Calculated properties

At the DFT-HSE06 level, Mg on Al's site next to Si on Al's site in alpha-Al2O3 [R-3c] (charge +1, spin 1/2, about C1 symmetry, nucleus: Mg with 6 O at 1.93 to 2.33 Å, part of the defect, 2.33 Å from the atom with the most spin) (remark: the isotropic part lacks core polarization) shows a ²⁵Mg HFC principal component A_ii (smallest in magnitude) of 1.53 MHz, a ²⁵Mg principal hyperfine coupling constant of intermediate magnitude of 2.77 MHz and a principal value of A(²⁵Mg) with the greatest magnitude of 2.77 MHz.